non-crystalline Hf$_{41}$Si$_{11}$N$_{48}$, non-spin-polarized DFT, bonding tolerance of 0.45 Å on the covalent radii sum / r2SCAN meta-GGA (remark: a learned potential made the glass) / mean number of N neighbours of Si 1.08 / mean number of Si neighbours of Si 0.83